DFT-r2SCAN gives an O atom (bonded to 2 Ga and 1 Zn; 3.62 Å from the defect) at an O vacancy holding two H (charge +2; as one H on metal and a hydroxyl; the missing O was bonded to 2 Ga and 1 Zn; nearest metals Ga at 1.9 Å, Ga at 2.0 Å, Zn at 2.9 Å, Ga at 3.3 Å and Ga at 3.3 Å) in amorphous In-Ga-Zn oxide (In:Ga:Zn = 1:3:2) (remark: not checked against measurements; a learned potential made the glass; without the cell's charged background, about 0.2 eV higher per unit of positive charge; with the core hole its sign may differ) an initial-state O 1s binding-energy shift (relative to its element's mean in the defect-free film) of 0.01 eV and an initial-state O 1s binding-energy shift (relative to the same atom without the defect) of 0.31 eV.
DFT-r2SCAN predicts that an O atom (bonded to 1 In, 1 Ga and 2 Zn; 3.66 Å from the defect) at interstitial H (charge -1; as H on metal; nearest metals Ga at 1.5 Å, Zn at 1.7 Å, Ga at 2.9 Å, Ga at 3.3 Å and Ga at 3.4 Å) in amorphous In-Ga-Zn-O (In:Ga:Zn = 1:4:1) (remark: not checked against measurements; a learned potential made the glass; usually not the lowest form at this charge; without the cell's charged background, about 0.2 eV higher per unit of positive charge; with the core hole its sign may differ) has an initial-state O 1s binding-energy shift (relative to its element's mean in the defect-free film) of 0.64 eV and an initial-state O 1s binding-energy shift (relative to the same atom without the defect) of 0.02 eV.